Simulation summary

Task: estimate the r2SCAN+rVV10 result for monoclinic La2S3 (P2_1/m, #11).
Answer: electron effective mass for density of states calculations 0.94 mₑ, CB effective density of states at room temperature 2.3e+19 per cm³, energy separation to the next conduction band 0.48 eV, hole eff. mass 0.98 mₑ, mdh* 1.2 mₑ and valence-band effective DOS at room temperature 3.1e+19 per cm³

Task: estimate the r2SCAN+U result for MgVAs2O7 (P21/c).
Answer: electron effective mass for density of states calculations 6.0 mₑ, CB effective density of states at room temperature 3.7e+20 per cm³, energy separation to the next conduction band of the same spin 0.00 eV, spin splitting between the conduction band edges 0.65 eV, hole eff. mass 16 mₑ and mdh* 7.8 mₑ

Q: What does r2SCAN give for tetragonal FeCu2SiSe4 (I-42m, #121)?
A: The electron effective mass for density of states calculations is 3.8 mₑ, the CB effective density of states at room temperature is 1.9e+20 per cm³, the energy separation to the next conduction band of the same spin is 0.25 eV, the hole eff. mass is 1.7 mₑ, the mdh* is 2.5 mₑ and the valence-band effective DOS at room temperature is 1e+20 per cm³.

Q: What does r2SCAN+U give for monoclinic CoK2P4O12 (Cc, #9)?
A: The electron effective mass for density of states calculations is 14 mₑ, the CB effective density of states at room temperature is 1.3e+21 per cm³, the energy separation to the next conduction band of the same spin is 0.00 eV, the spin splitting between the conduction band edges is 1.11 eV, the hole eff. mass is 17 mₑ and the mdh* is 6.2 mₑ.

Task: estimate the r2SCAN result for rhombohedral Np3NiRb2O12 (R-3m, #166).
Answer: electron effective mass for density of states calculations 22 mₑ, CB effective density of states at room temperature 2.5e+21 per cm³, energy separation to the next conduction band of the same spin 0.00 eV, spin splitting between the conduction band edges 0.03 eV, mdh* 22 mₑ and valence-band effective DOS at room temperature 2.6e+21 per cm³

Q: What does r2SCAN give for monoclinic Np2MnNa3N6 (C2/m, #12)?
A: The electron effective mass for density of states calculations is 3.0 mₑ, the CB effective density of states at room temperature is 1.3e+20 per cm³, the energy separation to the next conduction band of the same spin is 0.29 eV, the hole eff. mass is 10 mₑ, the mdh* is 7.4 mₑ and the valence-band effective DOS at room temperature is 5.1e+20 per cm³.

Task: estimate the r2SCAN result for tetragonal TiRb3OF5 (I4mm, #107).
Answer: electron effective mass for density of states calculations 17 mₑ, CB effective density of states at room temperature 1.7e+21 per cm³, energy separation to the next conduction band 0.67 eV, hole eff. mass 12 mₑ, mdh* 20 mₑ and valence-band effective DOS at room temperature 2.2e+21 per cm³

Task: estimate the r2SCAN+rVV10 result for monoclinic C12H12AlCl2N (P2_1, #4).
Answer: electron effective mass for density of states calculations 8.2 mₑ, CB effective density of states at room temperature 5.9e+20 per cm³, energy separation to the next conduction band 0.00 eV, mdh* 23 mₑ, valence-band effective DOS at room temperature 2.7e+21 per cm³ and energy separation between the two highest valence bands 0.00 eV